Simulation summary

orthorhombic Al<sub>3</sub>BSr (space group Amm2) by r²SCAN => calculated density 3.05 g/cc, energy relative to competing phases 34 meV atom⁻¹, crystal binding energy relative to isolated atoms 4.04 eV per atom, DOS at the Fermi level 0.25 per eV per atom